First-principles data

rutile-type SiO2(1 1 0) slab, film 12.0 angstroms in thickness by PBE -> mean distance to the nearest neighbour 1.747 Å, distance between the film's outermost nuclei 11.48 Å, shortest distance between two atoms 1.688 Å
ordered Sn0.25Si0.75C [P-43m], Ga_Sn center, 1 of 8 replaced by PBE+D3(BJ) (remark: doubtful) -> net spin moment of the cell 0.998 μB
ordered LiCl0.5Br0.5 [P4/mmm] by PBE+D3(BJ) -> energy of formation -1.85 eV/atom
Ti2CN [P4/mmm], (110) surface, 8.6 Å film by PBE -> mean distance to the nearest neighbour 2.076 Å, distance between the film's outermost nuclei 6.565 Å, shortest distance between two atoms 1.985 Å
Hf2Sn2S7Te [Cm], neutral Te interstitial, 24-atom cell, from the pure elements by r2SCAN -> defect formation energy 1.61 eV
AgCu(11-20) slab [R-3m], film 9.6 angstroms in thickness by PET-OMAD-S (machine-learned potential) -> surface energy 1.35 J/m2
GeSe, 2D slab by r2SCAN -> hole mass (harmonic mean over directions) 0.184 m_e
Mo3B [Cmcm] by PBE -> lattice constant a 3.144 Å, lattice constant b 9.217 Å, lattice constant c 7.323 Å
C49 ZrSi2, neutral V_Zr center, simulation box of 54 atoms by r2SCAN -> density of states within about 0.4 eV of the Fermi level 0.202 states/eV per atom
ZrS2 [P-3m1] by PBEsol -> computed band gap 0.58 eV; vs lab value: band gap 1.68 eV (1T)
SrCa2AsBr3 [P4/mmm] by PET-OMat-S (machine-learned potential) -> transverse speed of sound in a polycrystal 2.436 km/s, elastic Debye temperature 252.5 K
ScCdInC2 [P-4m2] by r2SCAN -> computed band gap 0.60 eV
TiTaWMo [Cmm2] by LDA -> lattice constant a 3.159 Å, lattice constant b 4.509 Å, lattice constant c 8.744 Å, density 13.56 g/cm³, mean distance to the nearest neighbour 2.673 Å, shortest distance between two atoms 2.645 Å
BaSrZrMnO6 [Pmmm] by PW91 (remark: not the ground state; doubtful: it includes the strain energy of another functional's geometry) -> energy of mixing from Sr2ZrMnO6 and Ba2ZrMnO6 in the P4/mmm structure 3.098 meV/atom
TiMoN2(10-10) slab [P-3m1], film 9.8 angstroms in thickness by LDA -> work function 4.51 eV
ordered HfSi0.5Sn0.5(0 1 0) slab [P2_1/m], film 7.8 angstroms in thickness by PBE -> work function 3.84 eV
cubic K2Sn2O3, neutral V_K center, pure-element reservoirs, 28-atom supercell by PBEsol -> defect formation energy 2.62 eV
PtPdSi2 [Pmn2_1], neutral V_Si center (site 2 of 2), 32-atom supercell, +1.6% in-plane biaxial strain, (001)-oriented in the ordered crystal's frame, pure-element reservoirs by PBE (remark: doubtful: it includes the strain energy of another functional's geometry) -> defect formation energy 0.81 eV
Ni2PAsS2(0 0 1) slab [P2_1], film 5.6 angstroms in thickness by PBE -> density of states within about 0.2 eV of the Fermi level 0.786 states/eV per atom
CrI2 [Cmc2_1] by PET-OMat-S+D3(BJ) (machine-learned potential) -> energy of formation -0.60 eV/atom; vs lab value: formation enthalpy -159 kJ/mol (orthorhombic)
Hf2CN [R-3m] by PBEsol -> density of states within about 0.4 eV of the Fermi level 0.221 states/eV per atom
IrPtAg2 [Pmm2] by PBE (remark: doubtful) -> density of states within about 0.4 eV of the Fermi level 0.813 states/eV per atom, energy of mixing from IrAg and PtAg in the P-6m2 structure 24.83 meV/atom
InTe, neutral V_Te center in a sheet, 36-atom simulation cell, Te-rich chemical potentials by AM05 (remark: doubtful: it includes the strain energy of another functional's geometry) -> defect formation energy 2.00 eV
Pb2SSe [P3m1], (11-20) surface, 5.0 Å film by r2SCAN (remark: doubtful: it includes the strain energy of another functional's geometry) -> surface energy 0.16 J/m2